Simulation summary

r2SCAN gives the scandium iridium oxide Sc6Ir2O (#14) a B0 of 96 GPa.
r2SCAN, Reuss's bound at 300 K predicts that Zr13Hg6N8 (P-3m1) has a bulk modulus (Reuss bound) at 300 K calculated with r²SCAN of 143.7 GPa.
r2SCAN gives the Be8Se3S5 (11-20) surface (#156) an E_surf of 0.52 J m⁻².
r2SCAN predicts that AgAlSi2As4 (I-4) has a crystal density of 4.57 g/cc, a formation energy with respect to competing phases of 53 meV atom⁻¹ and a cohesive energy of 3.59 eV atom⁻¹.
r2SCAN gives a neutral vacancy on the copper sublattice in CuScTiSe2S2 (#91) a change in net spin moment caused by a single vacancy of 0.00 μB.
r2SCAN predicts that the aluminum hafnium oxide Al2HfO5 (#63) has a formation energy per atom of -3.42 eV atom⁻¹.
r2SCAN predicts that the calcium manganese silicide Ca4MnSi3 (#140) has a crystal density of 2.54 g/cc, a formation energy with respect to competing phases of 105 meV atom⁻¹, a cohesive energy of 3.65 eV atom⁻¹ and a DOS at EF of 0.16 per eV per atom.
r2SCAN gives T2-MgAl2C2 (#164) a crystal density of 2.98 g/cc, a formation energy with respect to competing phases of -35 meV atom⁻¹ and a cohesive energy of 5.01 eV atom⁻¹.
r2SCAN+rVV10 gives Be6BPO4N4 (#62) a crystal density of 3.17 g/cc, a formation energy with respect to competing phases of 36 meV atom⁻¹ and a cohesive energy of 6.10 eV atom⁻¹.
r2SCAN gives a (211) slab of Nb3Ag intermetallic (#223) a work function Φ of 3.89 eV.
HSE06 gives RbK2Tl2In2I7 (R-3m) a calculated minimum direct energy gap of 2.98 eV, a calculated electronic band gap Eg with SOC included of 2.76 eV, a crystal density of 4.38 g/cc and a formation energy with respect to competing phases of 10 meV atom⁻¹.
r2SCAN+rVV10 gives the radium titanium oxide RaTiO3 (#160) a G-modulus of 40 GPa and an E of 107 GPa.
HSE06+D3 gives the lead fluoride PbF3 (#11) a formation energy per atom of -2.13 eV atom⁻¹.
r2SCAN gives RhCuAl2 intermetallic (#123) a formation energy per atom of -0.70 eV atom⁻¹.
r2SCAN gives the (001) surface of CsSc3Ir2Sn (I4/mmm) an E_surf of 0.03 J m⁻².
r2SCAN gives the double perovskite La2MgGeO6 (11-20) surface an E_surf of 1.23 J m⁻².
HSE06, as a correction to r2SCAN+rVV10 predicts that the Zn3(BO3)2 (110) surface (#2) (against: CdTe) has a HSE06 ionisation potential (IP) of 8.03 eV and an electron affinity χ calculated with HSE06 of 3.11 eV.
r2SCAN+DMFT on the frontier bands at 600 K, paramagnetic gives the strontium ruthenium oxide SrRu2O6 (#162) (bands: r2scan, kelvin: 600) a long-lived local moment along one axis from paramagnetic DMFT on the frontier bands of 2.9 μB.
r2SCAN predicts that a neutral N vacancy in Hf29RuN40 (C2/m) has a change in net spin moment caused by a single vacancy of -1 μB.
r2SCAN gives La4Cu2WO8Se2 (Ccce) a crystal density of 6.83 g/cc, a formation energy with respect to competing phases of 9 meV atom⁻¹ and a cohesive energy of 6.26 eV atom⁻¹.
HSEsol predicts that the gallium sulfide Ga2S3 (#36) has a calculated band gap of 3.35 eV. In experiments on Ga2S3 (Cc), the band gap is 3.2 eV.
r2SCAN predicts that Ta2Ni2Pt intermetallic (#139) has a net spin moment of 0.00 Bohr magnetons per atom.
r2SCAN gives a (101) slab of strontium hafnium oxide Sr4Hf3O10 (#139) an E_surf of 1.15 J m⁻².
HSE06 predicts that MoTeSe (#164) has a calculated band gap of 0.88 eV.
r2SCAN predicts that the molybdenum oxide MoO2 (#60) has a crystal density of 6.57 g/cc, a formation energy with respect to competing phases of 52 meV atom⁻¹, a cohesive energy of 5.83 eV atom⁻¹ and a DOS at EF of 0.28 per eV per atom. As measured, MoO2 (monoclinic, P21/c) has a cohesive energy of 5.9898 eV per atom (0 K). As measured, MoO2 (rutile-type) has a density of 6.47 g/cm³.
r2SCAN predicts that full-Heusler Rh2MnGe has a crystal density of 10.07 g/cc, a formation energy with respect to competing phases of -15 meV atom⁻¹, a cohesive energy of 5.08 eV atom⁻¹ and a DOS at EF of 0.28 per eV per atom.
a constant relaxation time in r2SCAN with spin-orbit coupling gives Ge2MoN4 (#187) (temperature: 300, doping: 20) a CRTA Seebeck coefficient α at an n-type carrier density of 10²⁰ cm⁻³ and 300 K of -124 uV/K and a constant-relaxation-time thermoelectric power for 10²⁰ holes/cm³ at 300 K of 152 uV/K.
r2SCAN gives Mg3Hf4N8 (R-3m) a crystal density of 8.29 g/cc, a formation energy with respect to competing phases of 277 meV atom⁻¹, a cohesive energy of 5.95 eV atom⁻¹ and a DOS at EF of 0.25 per eV per atom.
r2SCAN+D4 gives LiCdSiO3(OH) (#4) a volume of 11.1 Å³ per atom.
r2SCAN+rVV10 predicts that the (111) surface of LiRhAl2 (Fm-3m) has a work function Φ of 3.39 eV.
r2SCAN+rVV10 gives the (201) surface of LiMg2Al9Sb8Te4 (I222) an E_surf of 0.65 J m⁻².
HSE06 predicts that the gallium chromium oxide GaCrO3 (#148) has a formation energy per atom of -2.14 eV atom⁻¹.